Cu4Si (space group I4/m) (uniaxial strain ∥ [110]: -1%) was studied in DFT-PBEsol, where its density of states N(E) averaged over approximately EF ± 0.2 eV equals 0.262 states/eV per atom, its E_strain equals 0.566 meV atom⁻¹ and its uniaxial stress σ (positive in tension) equals -1.367 GPa. Cr2GeN (space group P63/mmc) was studied in DFT-r2SCAN, where its density of states N(E) averaged over approximately EF ± 0.2 eV equals 0.487 states/eV per atom, its spin polarization near the Fermi level equals 10.44 % and its largest atomic spin magnetic moment equals 2.682 μB. Within HSE12, Ni2TaB4 (space group Immm) is found to have a density of states N(E) averaged over approximately EF ± 0.2 eV of 0.206 states/eV per atom. Within DFT-PBEsol, CdPd6Pt (space group P4/mmm) is found to have a density of states N(E) averaged over approximately EF ± 0.2 eV of 1.593 states/eV per atom. Within DFT-r2SCAN, PdCaPO6 (space group P312) ((0001) plane strained biaxially by -3.6%) (remark: doubtful: the average over energy may be far from the value at the Fermi level itself, and can even change the other way) is found to have a density of states N(E) averaged over approximately EF ± 0.2 eV of 0.647 states/eV per atom. Within rev-vdW-DF2, V3SeS (space group Cmcm) (remark: doubtful) is found to have a density of states N(E) averaged over approximately EF ± 0.2 eV of 0.668 states/eV per atom. Ta2Co2Al (space group P4/mbm) (+1.5% biaxial strain in the (001) plane) was studied in MS-B86bl (remark: doubtful: the k-mesh, or the interpolation on it, may be too coarse), where its density of states N(E) averaged over approximately EF ± 0.2 eV equals 0.663 states/eV per atom. Within GAM, In3Al2N4As (space group Imm2) (+1.6% biaxial strain in the (001) plane) is found to have a density of states N(E) averaged over approximately EF ± 0.2 eV of 0.092 states/eV per atom, an E_strain of 3.439 meV atom⁻¹ and an average in-plane stress (tensile positive) of 2.257 GPa. Heusler AlNi2Ti ((001) plane strained biaxially by -1.6%) was studied in DFT (LDA), where its density of states N(E) averaged over approximately EF ± 0.2 eV equals 0.839 states/eV per atom, its average electron speed at the Fermi level equals 2.871 10⁵ m/s, its E_strain equals 3.773 meV atom⁻¹ and its average in-plane stress (tensile positive) equals -2.990 GPa. Within DFT-r2SCAN, Ag3Ir3Ru2 (space group Pmm2) is found to have a density of states N(E) averaged over approximately EF ± 0.2 eV of 1.258 states/eV per atom. Within WC, Pd6FeMn2 (space group Fmmm) (+4.5% shear deformation between [100] and [010]) (remark: not the ground state) is found to have a density of states N(E) averaged over approximately EF ± 0.2 eV of 0.850 states/eV per atom, a spin polarization near the Fermi level of -27.37 % and a largest atomic spin magnetic moment of 3.627 μB. Al2NiRh2Ru3 (space group P4/mmm) was studied in DFT-r2SCAN, where its density of states N(E) averaged over approximately EF ± 0.2 eV equals 0.822 states/eV per atom. TiHfBr6 (space group P-31m) was studied in DFT-PBEsol, where its density of states N(E) averaged over approximately EF ± 0.2 eV equals 0.730 states/eV per atom and its spin polarization near the Fermi level equals 84.23 %. PdPt2Ni2Ru (space group P4/mmm) ((001) plane strained biaxially by +1%) was studied in DFT-PBEsol, where its density of states N(E) averaged over approximately EF ± 0.2 eV equals 1.544 states/eV per atom, its spin polarization near the Fermi level equals -39.13 %, its largest atomic spin magnetic moment equals 0.560 μB, its E_strain equals 2.467 meV atom⁻¹ and its average in-plane stress (tensile positive) equals 2.920 GPa. ZnAg2Si2 (space group C2/m) was studied in WC, where its density of states N(E) averaged over approximately EF ± 0.2 eV equals 0.325 states/eV per atom. Sc3GeN (space group Pm-3m) was studied in N12, where its density of states N(E) averaged over approximately EF ± 0.2 eV equals 0.569 states/eV per atom, its arithmetic mean of the Voigt and Reuss shear moduli equals 88.31 GPa, its VRH Young's modulus equals 214.7 GPa, its second-order elastic constant C11 equals 263.8 GPa, its second-order elastic constant C12 equals 56.66 GPa and its second-order elastic constant C44 equals 79.39 GPa. Within DFT-PBEsol, AgNi3 (space group Pmm2) is found to have a density of states N(E) averaged over approximately EF ± 0.2 eV of 1.545 states/eV per atom, an average electron speed at the Fermi level of 1.798 10⁵ m/s, a spin polarization near the Fermi level of -75.98 %, a largest atomic spin magnetic moment of 0.558 μB, a magnetocrystalline anisotropy energy E_MCA (positive favors an easy axis) of -0.043 meV atom⁻¹ and a magnetocrystalline anisotropy energy density (positive for an easy axis) of -0.566 MJ/m³. Within HSE12s, TaNb2W4Ti (space group R-3m) is found to have a density of states N(E) averaged over approximately EF ± 0.2 eV of 0.717 states/eV per atom. Within SCAN, NiGe (space group P63/mmc) is found to have a density of states N(E) averaged over approximately EF ± 0.2 eV of 0.456 states/eV per atom and an average electron speed at the Fermi level of 7.110 10⁵ m/s. Ba2SrAlO (space group P4/mmm) was studied in DFT-r2SCAN, where its density of states N(E) averaged over approximately EF ± 0.2 eV equals 0.712 states/eV per atom, its arithmetic mean of the Voigt and Reuss shear moduli equals 21.71 GPa, its VRH Young's modulus equals 54.39 GPa, its second-order elastic constant C11 equals 60.88 GPa, its second-order elastic constant C12 equals 15.20 GPa and its second-order elastic constant C13 equals 29.04 GPa. Ru2ScAs2 (space group I4/mmm) was studied in DFT-r2SCAN, where its density of states N(E) averaged over approximately EF ± 0.2 eV equals 0.410 states/eV per atom. Within DFT-PBEsol, NbMoAgAl5 (space group Pmm2) is found to have a density of states N(E) averaged over approximately EF ± 0.2 eV of 0.341 states/eV per atom, an arithmetic mean of the Voigt and Reuss shear moduli of 89.80 GPa, a VRH Young's modulus of 222.2 GPa, a νH of 0.237, a polycrystalline longitudinal sound velocity of 6.711 km/s and an aggregate shear-wave velocity VS of 3.939 km/s. MnCo2Sn (space group Fm-3m) (+1.5% biaxial strain in the (111) plane) was studied in BLYP, where its density of states N(E) averaged over approximately EF ± 0.2 eV equals 0.319 states/eV per atom, its average electron speed at the Fermi level equals 5.529 10⁵ m/s, its spin polarization near the Fermi level equals 82.13 % and its largest atomic spin magnetic moment equals 3.131 μB. In the lab, unstrained MnCo2Sn (L2_1, Fm-3m) shows an ordered moment of 3.6 μB (for Mn). Lu4SbSe3 (space group I4/mmm) was studied in DFT-r2SCAN, where its density of states N(E) averaged over approximately EF ± 0.2 eV equals 0.423 states/eV per atom, its arithmetic mean of the Voigt and Reuss shear moduli equals 39.95 GPa, its VRH Young's modulus equals 103.4 GPa, its second-order elastic constant C11 equals 204.0 GPa, its second-order elastic constant C12 equals 23.06 GPa and its second-order elastic constant C13 equals 23.20 GPa.